First-principles data

SCAN+rVV10 gives trigonal NaTlS [No. 156] a theoretical smallest direct gap of 1.952 eV. PBEsol predicts that Rb4AuHCl2 [P2/m] has a theoretical smallest direct gap of 2.445 eV.